Computed values

When a film of a-HfSiO4 on GaN is calculated with r²SCAN (remark: a learned potential made the glass), the insulator mass density ρ is 5.17 g/cc and the electronic dielectric constant of the gate insulator is 2.93.

When cubic LiZn(100) on a tetragonal ZnF2(100) substrate is calculated with r2SCAN+rVV10 with HSE06 band edges (remark: this method failed a lab check: a barrier's change between two metals on one substrate), the E_c − E_F at the interface is 0.309 eV and the E_F − E_v at the interface is 5.84 eV.

Measurements on Be2Cr (P63/mmc) find a density of 4.34 g/cm³ (X-ray density). When C14 Be2Cr is calculated with PBEsol, the D_calc is 4.47 g/cc, the signed distance to the hull of all other phases (positive above) is -89 meV atom⁻¹ and the electronic DOS g(E_F) is 0.29 per eV per atom.

When orthorhombic GeAsSe(001) covered by monoclinic HfZrO4(001) [ferroelectric hafnia (100)] is calculated with r2SCAN+rVV10 with HSE06 band edges, the valence band offset E_v(HfZrO4) − E_v(GeAsSe) is -1.77 eV and the conduction band offset E_c(HfZrO4) − E_c(GeAsSe) is 1.67 eV.

When P63/mmc WSe2(0001) on Pnma GeSe(100) is calculated with r2SCAN+rVV10 with HSE06 band edges, the valence band offset E_v(WSe2) − E_v(GeSe) is -0.311 eV and the conduction band offset E_c(WSe2) − E_c(GeSe) is -0.227 eV.

We ran r2SCAN+rVV10 with HSE06 band edges on cubic CdTe(110) covered by cubic La2O3(110) and found that its valence band offset E_v(La2O3) − E_v(CdTe) is -0.837 eV and its conduction band offset E_c(La2O3) − E_c(CdTe) is 2.78 eV.

When tetragonal Co3Fe2B2 in I4_1/amd is calculated with r²SCAN, the calculated electronic band gap is 0.00 eV.

We ran r2SCAN+rVV10 on orthorhombic PtSi(011) on orthorhombic Ni2Si(100) and found that its work of separation is 3.13 J/m², its minimum atom–atom distance between film and substrate is 2.20 Å and its Φ(PtSi) − Φ(Ni2Si) is 0.451 eV.